Simulation summary

We ran rVV10 on C₈H₄Cl₂N₂ [C2/c, monoclinic] and found that its calculated electronic band gap is 2.45 eV.
When TiYF₆ [Fm3̄m, cubic] ((110) biaxial strain, ε = +1%) is calculated with PET-OMat-S (machine-learned potential), the cell volume per atom is 18.3 Å³ per atom.
We ran HSE06 on In5AgSeS7 [R3m] and found that its formation energy from the elements is -0.63 eV per atom.
We ran OFR2 on Al₂Ta₄CN [P3̄m1, trigonal] and found that its N(E) within ~0.4 eV of EF is 0.301 states/eV per atom.